DFT results

W2SSe3 (space group Pmn21)
functional: GFN1-xTB (tight binding)
V/N: 18.4 Å^3/atom

Au7In3 (space group C2)
functional: PBE+D3(BJ)
electronic density of states near the Fermi level (within about 0.2 eV): 0.281 states/eV per atom

hafnium tantalum titanium silicide HfTa2TiSi4 (space group R3m)
functional: GGA-PBEsol
E_form: -0.32 eV/atom

Cr3Co3Bi2 intermetallic (space group P-6m2)
functional: MACE-MPA-0 (machine-learned potential)
E_form: 0.41 eV/atom